Simulation summary

Formula	System	Functional	Remark	Result
amorphous SiO2 with 4.1 OH per nm²	reaction CCTBA → Co2(CO)5(C6H10)* + CO (CCTBA = dicobalt hexacarbonyl tert-butylacetylene) at a full inhibitor layer of (dimethylamino)trimethylsilane (bound by SiMe3(NMe2) + H* → SiC3H9* + C2H7N; 2.8 per nm²), less one molecule per cell,, 1.45 nm² cell, gas at 10 Pa	transition-state theory on ωB97M-V//r²SCAN+rVV10	not checked against measurements; from a constrained structure, not a true saddle; its electronic state is in doubt; one patch of a glass that a learned potential made; the slab has a lower form; with estimated vibrations	Arrhenius activation energy of the reaction from the adsorbed state (250 °C) 1.33 eV; log10 of the rate constant of the reaction from the adsorbed state in s⁻¹ (250 °C) 1.8; log10 of the reverse rate constant in s⁻¹ (250 °C) 11.0; log10 of the reaction probability per collision (250 °C) -9.1
a-HfO2 with an OH site density of 6.7 sites/nm²	reaction CoCp(CO)2 → Co(C5H5)(CO)* + CO (CoCp(CO)2 = dicarbonyl(cyclopentadienyl)cobalt), 1.19 nm² cell, gas at 10 Pa	transition-state theory on ωB97M-V//r²SCAN+rVV10	r2SCAN+rVV10 missed its lab check on sticking probabilities; a higher saddle may lie on the way; one patch of a glass that a learned potential made; other bonds change too; the saddle may be that of another motion	Arrhenius activation energy of the reaction from the adsorbed state (250 °C) 1.16 eV; log10 of the rate constant of the reaction from the adsorbed state in s⁻¹ (250 °C) 1.9; log10 of the reverse rate constant in s⁻¹ (250 °C) 7.0; log10 of the reaction probability per collision (250 °C) -7.3
clean TiN(100)	reaction [C6H6N]* + InCp → C5H5* + [C6H6N]In (InCp = (cyclopentadienyl)indium) at a full inhibitor layer of aniline (bound by aniline → C6H6N* + ½ H2; 4.5 per nm²), 1.78 nm² cell, gas at 10 Pa	transition-state theory on optB88-vdW//r²SCAN+rVV10	not checked against measurements; from a constrained structure, not a true saddle; its electronic state is in doubt; with estimated vibrations	Arrhenius activation energy of the reaction from the adsorbed state (250 °C) 4.16 eV; log10 of the rate constant of the reaction from the adsorbed state in s⁻¹ (250 °C) -27.6
bare Cu(111)	reaction [C6H6N]* + Si(NCO)4 → NCO* + [C6H6N]Si(NCO)3 at a full inhibitor layer of aniline (bound by aniline → C6H6N* + ½ H2; 5.4 per nm²), 1.48 nm² cell, gas at 10 Pa	transition-state theory on r²SCAN+rVV10	not checked against measurements; a higher saddle may lie on the way; a surface atom is drawn up, over an unknown barrier; an unconfirmed saddle; with estimated vibrations	Arrhenius activation energy of the reaction from the adsorbed state (250 °C) 2.15 eV; log10 of the prefactor of the reaction from the adsorbed state in s⁻¹ (250 °C) 11.8; log10 of the rate constant of the reaction from the adsorbed state in s⁻¹ (250 °C) -8.9; log10 of the reverse rate constant in s⁻¹ (250 °C) 3.8; log10 of the reaction probability per collision (250 °C) -23.4
AlN(0001), with NH2 on three in four of the top Al atoms and NH3 on the rest, carrying the product of N-H* + Ru(acac)3 → N-Ru(acac)2* + Hacac	reaction Ru(acac)2* + H2 → RuH(acac)* + Hacac, 1.00 nm² cell, gas at 10 Pa	transition-state theory on HSE06-D3(BJ)//r²SCAN+rVV10	not checked against measurements; a lower path may exist; the polar slab has an unscreened field; the precursor's own reaction is doubtful	Arrhenius activation energy of the reaction from the adsorbed state (250 °C) 0.96 eV; log10 of the rate constant of the reaction from the adsorbed state in s⁻¹ (250 °C) 1.1; log10 of the reverse rate constant in s⁻¹ (250 °C) 13.0; log10 of the reaction probability per collision (250 °C) -12.2
clean ruthenium (0001) surface	reaction C3H8N* + H2O → NMe3 + OH* at a full inhibitor layer of trimethylamine (bound by NMe3 → C3H8N* + ½ H2; 3.2 per nm²), 1.57 nm² cell, gas at 10 Pa	transition-state theory on optB88-vdW//r²SCAN+rVV10	r2SCAN+rVV10 missed its lab check on layers' densities and losses; includes a rearrangement of the surface	Arrhenius activation energy of the reaction from the adsorbed state (250 °C) 0.86 eV; log10 of the rate constant of the reaction from the adsorbed state in s⁻¹ (250 °C) 3.5
Si0.5Ge0.5(100):OH,H with OH on Si and H on Ge in each dimer, alternating sides along the row	reaction O-H* + MoO2Cl2 → O-MoO2Cl* + HCl, 1.22 nm² cell, gas at 10 Pa	transition-state theory on HSE06-D3(BJ)//r²SCAN+rVV10	r2SCAN+rVV10 missed its lab check on sticking probabilities; a lower, reacted state exists; one random arrangement of the alloy	Arrhenius activation energy of the reaction from the adsorbed state (250 °C) 0.58 eV; log10 of the rate constant of the reaction from the adsorbed state in s⁻¹ (250 °C) 7.1; log10 of the reverse rate constant in s⁻¹ (250 °C) 9.4; log10 of the reaction probability per collision (250 °C) -1.4
clean tungsten (110) surface	reaction C11H26NSi* + H2O → C11H27NOSi + H* at a full inhibitor layer of (dimethylamino)dimethyl(octyl)silane (bound by SiMe2(nOct)(NMe2) → SiC11H26N* + CH3*; 1.3 per nm²), 1.48 nm² cell, gas at 10 Pa	transition-state theory on rev-vdW-DF2//r²SCAN+rVV10	r2SCAN+rVV10 missed its lab check on layers' densities and losses; crowded by its periodic images; the adsorbed and transition states count from slightly different forms of the surface; the reference surface relaxed to a lower form	Arrhenius activation energy of the reaction from the adsorbed state (250 °C) 1.20 eV; log10 of the rate constant of the reaction from the adsorbed state in s⁻¹ (250 °C) 0.8
amorphous MoO3 with 4.1 OH per nm² (a model of molybdenum's native oxide), carrying the product of O-H* + Ru(EtCp)(dmpd) → O-Ru(EtCp)* + Hdmpd	reaction Ru(EtCp)* + H2 → RuH(EtCp)* + H* (with that H on an atom that held the fragment), 1.46 nm² cell, gas at 10 Pa	transition-state theory on rev-vdW-DF2//r²SCAN+rVV10	not checked against measurements; from a constrained structure, not a true saddle; one patch of a glass that a learned potential made; the precursor's own reaction is doubtful; with estimated vibrations	Arrhenius activation energy of the reaction from the adsorbed state (250 °C) 0.67 eV; log10 of the rate constant of the reaction from the adsorbed state in s⁻¹ (250 °C) 4.4; log10 of the reverse rate constant in s⁻¹ (250 °C) 7.0; log10 of the forward rate per site in s⁻¹, ignoring the reverse reaction (250 °C) -2.8
clean molybdenum (110) surface	reaction Si(OH)(OtBu)3 → Si(OtBu)3* + OH* (Si(OH)(OtBu)3 = tris(tert-butoxy)(hydroxy)silane) at a full inhibitor layer of butanethiol (bound by BuSH → C4H9S* + ½ H2; 5.9 per nm²), less one molecule per cell,, 1.54 nm² cell, gas at 10 Pa	transition-state theory on rev-vdW-DF2//r²SCAN+rVV10	not checked against measurements; a structure isn't fully relaxed; a surface atom is drawn up, over an unknown barrier; from a constrained structure, not a true saddle; with estimated vibrations	Arrhenius activation energy of the reaction from the adsorbed state (250 °C) 7.59 eV; log10 of the rate constant of the reaction from the adsorbed state in s⁻¹ (250 °C) -60.9; log10 of the reaction probability per collision (250 °C) -75.1
Cu2O(100) with 5.6 bridging OH per nm² (a model of copper's native oxide), carrying the product of MoCp2H2 → MoH(C5H5)2* + H*	reaction MoH(C5H5)2* + H2 → MoH2(C5H5)* + CpH, 1.43 nm² cell, gas at 10 Pa	transition-state theory on r²SCAN+rVV10	not checked against measurements	Arrhenius activation energy of the reaction from the adsorbed state (250 °C) 1.99 eV; log10 of the prefactor of the reaction from the adsorbed state in s⁻¹ (250 °C) 10.2; log10 of the rate constant of the reaction from the adsorbed state in s⁻¹ (250 °C) -9.0; log10 of the reverse rate constant in s⁻¹ (250 °C) 1.0; Arrhenius activation energy of desorption of the gaseous product (250 °C) 1.03 eV; log10 of the prefactor of desorption of the gaseous product in s⁻¹ (250 °C) 18.2
Si(100)-(2×1):OH,H (one pair per dimer, OH confined to one side of the dimer row)	reaction Si-H* + MoCl5 → Si-Cl* + MoHCl4 at a full inhibitor layer of (dimethylamino)trimethylsilane (bound by SiMe3(NMe2) + H* → SiC3H9* + C2H7N; 3.4 per nm²), less one molecule per cell,, 1.18 nm² cell, gas at 10 Pa	transition-state theory on HSE06-D3(BJ)//r²SCAN+rVV10	not checked against measurements; an electron may have moved between the precursor and the surface; an unconfirmed saddle; its electronic state is in doubt; with estimated vibrations	Arrhenius activation energy of the reaction from the adsorbed state (400 °C) 1.41 eV; log10 of the rate constant of the reaction from the adsorbed state in s⁻¹ (400 °C) 1.7